{"compound": "gaseous H2Se", "system": "name: hydrogen selenide", "method": "binary-encounter-Bethe (BEB) theory on G0W0 levels//ωB97X-D3(BJ)", "remark": "not checked against measurements", "electron-impact total ionization cross section (TICS) at 70 eV [Å²]": 5.27, "electron-impact total ionization cross section (TICS) at 100 eV [Å²]": 4.85, "electron-impact total ionization cross section (TICS) at 200 eV [Å²]": 3.54, "electron-impact total ionization cross section (TICS) at 500 eV [Å²]": 1.95, "electron-impact total ionization cross section (TICS) at 1000 eV [Å²]": 1.15}
{"compound": "gaseous RuS", "system": "name: ruthenium monosulfide", "method": "binary-encounter-Bethe (BEB) theory on G0W0 levels//ωB97X-D3(BJ)", "remark": "not checked against measurements", "electron-impact total ionization cross section (TICS) at 70 eV [Å²]": 11.4, "electron-impact total ionization cross section (TICS) at 100 eV [Å²]": 10.8, "electron-impact total ionization cross section (TICS) at 200 eV [Å²]": 8.35, "electron-impact total ionization cross section (TICS) at 500 eV [Å²]": 4.83, "electron-impact total ionization cross section (TICS) at 1000 eV [Å²]": 2.91}
{"compound": "gaseous AlCl2(NHMe)", "system": "name: dichloro(methylamido)aluminium", "method": "binary-encounter-Bethe (BEB) theory on G0W0 levels//ωB97X-D3(BJ)", "remark": "not checked against measurements", "electron-impact total ionization cross section (TICS) at 70 eV [Å²]": 14.8, "electron-impact total ionization cross section (TICS) at 100 eV [Å²]": 14.2, "electron-impact total ionization cross section (TICS) at 200 eV [Å²]": 11.0, "electron-impact total ionization cross section (TICS) at 500 eV [Å²]": 6.33, "electron-impact total ionization cross section (TICS) at 1000 eV [Å²]": 3.80}
{"compound": "gaseous SiMe2(NH2)2", "system": "name: diaminodimethylsilane", "method": "binary-encounter-Bethe (BEB) theory on G0W0 levels//ωB97X-D3(BJ)", "remark": "not checked against measurements", "electron-impact total ionization cross section (TICS) at 70 eV [Å²]": 15.5, "electron-impact total ionization cross section (TICS) at 100 eV [Å²]": 15.0, "electron-impact total ionization cross section (TICS) at 200 eV [Å²]": 11.8, "electron-impact total ionization cross section (TICS) at 500 eV [Å²]": 6.82, "electron-impact total ionization cross section (TICS) at 1000 eV [Å²]": 4.11}
{"compound": "gaseous PhCF3", "system": "name: trifluoromethylbenzene", "method": "binary-encounter-Bethe (BEB) theory on G0W0 levels//ωB97X-D3(BJ)", "remark": "not checked against measurements", "electron-impact total ionization cross section (TICS) at 70 eV [Å²]": 17.4, "electron-impact total ionization cross section (TICS) at 100 eV [Å²]": 17.6, "electron-impact total ionization cross section (TICS) at 200 eV [Å²]": 14.8, "electron-impact total ionization cross section (TICS) at 500 eV [Å²]": 9.11, "electron-impact total ionization cross section (TICS) at 1000 eV [Å²]": 5.64}
{"compound": "gaseous Ni(EtCp)H", "system": "name: (ethylcyclopentadienyl)hydridonickel", "method": "binary-encounter-Bethe (BEB) theory on G0W0 levels//ωB97X-D3(BJ)", "remark": "not checked against measurements", "electron-impact total ionization cross section (TICS) at 70 eV [Å²]": 20.6, "electron-impact total ionization cross section (TICS) at 100 eV [Å²]": 20.5, "electron-impact total ionization cross section (TICS) at 200 eV [Å²]": 17.1, "electron-impact total ionization cross section (TICS) at 500 eV [Å²]": 10.6, "electron-impact total ionization cross section (TICS) at 1000 eV [Å²]": 6.57}
{"compound": "gaseous InFI", "system": "name: fluoroiodoindium", "method": "binary-encounter-Bethe (BEB) theory on G0W0 levels//ωB97X-D3(BJ)", "remark": "not checked against measurements", "electron-impact total ionization cross section (TICS) at 70 eV [Å²]": 10.6, "electron-impact total ionization cross section (TICS) at 100 eV [Å²]": 10.2, "electron-impact total ionization cross section (TICS) at 200 eV [Å²]": 8.26, "electron-impact total ionization cross section (TICS) at 500 eV [Å²]": 5.02, "electron-impact total ionization cross section (TICS) at 1000 eV [Å²]": 3.10}
{"compound": "gaseous SiMe3(acac)", "system": "name: (acetylacetonato)trimethylsilane", "method": "binary-encounter-Bethe (BEB) theory on G0W0 levels//ωB97X-D3(BJ)", "remark": "not checked against measurements", "electron-impact total ionization cross section (TICS) at 70 eV [Å²]": 28.1, "electron-impact total ionization cross section (TICS) at 100 eV [Å²]": 27.5, "electron-impact total ionization cross section (TICS) at 200 eV [Å²]": 22.0, "electron-impact total ionization cross section (TICS) at 500 eV [Å²]": 12.9, "electron-impact total ionization cross section (TICS) at 1000 eV [Å²]": 7.85}